{"compound": "tetragonal Nb₅S₄", "space_group": "No. 87", "method": "r²SCAN+SOC", "remark": "doubtful: it includes the strain energy of another functional's geometry", "formation energy per atom [eV/atom]": -1.0}
{"compound": "Pt5AlSi", "space_group": "P4/mmm", "method": "SOGGA11", "electronic DOS in a window of about ±0.4 eV centered on the Fermi energy [states/eV per atom]": 0.441}
{"compound": "Hf2PdCu2", "space_group": "P4/mbm", "system": "(100) surface, 13.6 Å film", "method": "vdW-DF", "remark": "doubtful: it includes the strain energy of another functional's geometry", "surface energy γ [J m⁻²]": 1.8}
{"compound": "tetragonal Co₃Si(101) surface", "space_group": "No. 140", "system": "4.0 Å thick film", "method": "HSE06 hybrid DFT", "remark": "doubtful: it includes the strain energy of another functional's geometry", "surface energy γ [J m⁻²]": 1.5}
{"compound": "monoclinic W₃MoC₂", "space_group": "No. 10", "system": "neutral Hᵢ, cell size N_atoms = 36", "method": "DFT-LDA", "electronic DOS in a window of about ±0.4 eV centered on the Fermi energy [states/eV per atom]": 0.508}
{"compound": "monoclinic Cs₂TaF₂Br₄(110) surface", "space_group": "No. 12", "system": "12.2 Å thick film", "method": "HSE06 hybrid DFT", "electronic DOS in a window of about ±0.2 eV centered on the Fermi energy [states/eV per atom]": 0.524}
{"compound": "trigonal In₅GaAs₆", "space_group": "No. 156", "system": "N_As (site 6 of 6), 1 in every 18 substituted", "method": "r²SCAN0", "computed widest band gap in the vicinity of the Fermi level [eV]": 0.871, "computed HOMO-LUMO energy gap ΔEHL [eV]": 0.871}
{"compound": "HfTiGe2O8", "space_group": "Imm2", "system": "neutral H interstitial, 24-atom cell", "method": "AM05", "remark": "doubtful", "total magnetization of the cell [Bohr magnetons]": 0.037, "highest spin moment of any atom [Bohr magnetons]": 0.021}
{"compound": "Sc5PS4", "space_group": "Immm", "method": "DFT (PBEsol)", "remark": "without LO-TO splitting", "highest-frequency Γ mode without LO–TO splitting [cm-1]": 367}
{"compound": "MgZn3O4", "system": "(100) film, about 11 Å thick, with Sn for the outermost Zn", "method": "r2SCAN meta-GGA", "electron affinity (EA) [eV]": 3.1}
{"compound": "hexagonal CaMg₃Cu₃(0001) surface", "space_group": "No. 176", "system": "4.2 Å thick film", "method": "r²SCAN+D3(BJ)-ATM", "vacuum work function [eV]": 2.8}
{"compound": "rhombohedral zirconium disulphide", "space_group": "No. 166", "system": "isolated sheet, 1-layer slab", "method": "DFT-LDA", "electron affinity (EA) [eV]": 5.6}
{"compound": "wurtzite indium monoarsenide", "system": "Nb_In, 1 in every 18 substituted", "method": "MS0", "remark": "doubtful: the moment doesn't fit the electron count, so bands are partly filled on this k-mesh", "total magnetization of the cell [Bohr magnetons]": 1.749, "highest spin moment of any atom [Bohr magnetons]": 1.178}
{"compound": "trigonal Ge₃Si₂C", "space_group": "No. 156", "system": "Ga_Si (site 1 of 2), 1 in every 18 substituted", "method": "PET-OMat-S (machine-learned potential)", "substitution energy [eV]": 0.4}
{"compound": "tetragonal Rh₁₂CoNi₃", "space_group": "No. 123", "system": "Ir_Rh (site 1 of 5), 8.33% Ir doping", "method": "rVV10", "remark": "doubtful", "total magnetization of the cell [Bohr magnetons]": 8.095}
{"compound": "TaCo₂Ni", "system": "slab model of the (0001) surface, around 12 Å in thickness, indices relative to the ordered structure's axes, outermost Co exchanged for Ru", "method": "HSE06 hybrid DFT", "computed band-gap energy [eV]": 0.0}
{"compound": "RbTlCdSe2", "space_group": "C2/m", "system": "(010) surface, 8.8 Å film", "method": "HISS", "remark": "doubtful: it includes the strain energy of another functional's geometry", "surface energy γ [J m⁻²]": 0.3}
{"compound": "tetragonal IrCo₄(101) surface", "space_group": "No. 87", "system": "8.9 Å thick film", "method": "r2SCAN meta-GGA", "surface energy γ [J m⁻²]": 2.4}
{"compound": "Fe4NiGa2", "space_group": "R-3m", "system": "neutral Ga vacancy, 28-atom cell", "method": "HSE06 hybrid DFT", "electronic DOS in a window of about ±0.4 eV centered on the Fermi energy [states/eV per atom]": 0.378, "spin polarization ratio near the Fermi energy [%]": -35.34, "total magnetization of the cell [Bohr magnetons]": 46.65, "highest spin moment of any atom [Bohr magnetons]": 3.133}
{"compound": "trigonal Pt₃ZrTeSe₇", "space_group": "No. 156", "method": "r²SCAN+D3(BJ)", "remark": "doubtful: the average over energy may be far from the value at the Fermi level itself, and can even change the other way", "electronic DOS in a window of about ±0.4 eV centered on the Fermi energy [states/eV per atom]": 0.214}
{"compound": "monoclinic ferric niobate", "space_group": "No. 12", "system": "S_O (site 2 of 4), 1 in every 24 substituted", "method": "HSE06 hybrid DFT", "remark": "not the ground state", "unit cell dimension a [Å]": 12.53, "lattice parameter b [Å]": 3.819, "c-axis length [Å]": 6.806, "mean distance between the dopant and its 2 nearest neighbours [Å]": 2.222, "volumetric strain based on volume per atom [%]": 1.989}
{"compound": "hexagonal BaAl₃GaO₇", "space_group": "No. 173", "method": "MACE-MPA-0 (machine-learned potential)", "polycrystalline shear modulus in the Voigt-Reuss-Hill approximation [GPa]": 74.59, "aggregate Young's modulus Y (VRH) [GPa]": 191.0, "highest phonon frequency at q = 0 for the cell used in the calculation [cm-1]": 842.6, "alloy formation enthalpy from the P63/m parent compounds BaGa₄O₇ and BaAl₄O₇ [meV atom⁻¹]": 13.88, "Poisson's ratio (Hill)": 0.280, "longitudinal sound velocity vl (polycrystalline) [km/s]": 7.378}
{"compound": "Mg₂BN₂Br", "system": "slab model of the (010) surface, thickness of about 10 Å, with substitution of the outermost B by P", "method": "HSE06 hybrid DFT", "computed minimum vertical band gap [eV]": 2.933}
{"compound": "LaY₄Al₂", "system": "slab model of the (112̄0) surface, around 8 Å in thickness, indices relative to the ordered structure's axes, outermost Al exchanged for Cd", "method": "DFT-LDA", "computed band-gap energy [eV]": 0.0}
{"compound": "cubic rubidium hexafluorotitanate(IV)", "system": "O_F, 1 in every 24 substituted", "method": "DFT (PBEsol)", "unit cell dimension a [Å]": 8.605, "mean shortest interatomic distance from the doping site [Å]": 1.898, "volumetric strain based on volume per atom [%]": 0.394}
{"compound": "orthorhombic SrAg₂TeS", "space_group": "No. 63", "method": "r2SCAN meta-GGA", "atomic volume [A^3/atom]": 26}
{"compound": "orthorhombic ZrAuInSn", "space_group": "No. 47", "system": "neutral Zr_Sn, cell size N_atoms = 32", "method": "r2SCAN meta-GGA", "electronic DOS in a window of about ±0.4 eV centered on the Fermi energy [states/eV per atom]": 0.444}
{"compound": "tetragonal Ga₂Al₃As₃Sb₂(100) surface", "space_group": "No. 119", "system": "8.3 Å thick film", "method": "DFT-LDA", "electron affinity (EA) [eV]": 4.1}
{"compound": "monoclinic ruthenia(100) surface", "space_group": "No. 12", "system": "20.7 Å thick film", "method": "vdW-DF-cx", "remark": "doubtful: it includes the strain energy of another functional's geometry", "surface energy γ [J m⁻²]": 1.4}
{"compound": "tetragonal Cs₂HfBrI₅", "space_group": "No. 107", "system": "neutral I_Hf, cell size N_atoms = 36", "method": "HSE06 hybrid DFT", "remark": "doubtful", "computed widest band gap in the vicinity of the Fermi level [eV]": 1.028}
{"compound": "Cu2ZnSiSe2Te2", "space_group": "C2", "system": "As substituting for Te, 1 in 12", "method": "HSE06 hybrid DFT", "computed widest band gap in the vicinity of the Fermi level [eV]": 1.247, "computed HOMO-LUMO energy gap ΔEHL [eV]": 0.000}
{"compound": "tetragonal SrZn₂AlSi(100) surface", "space_group": "No. 107", "system": "8.5 Å thick film", "method": "DFT-LDA", "remark": "doubtful: it includes the strain energy of another functional's geometry", "surface energy γ [J m⁻²]": 1.3}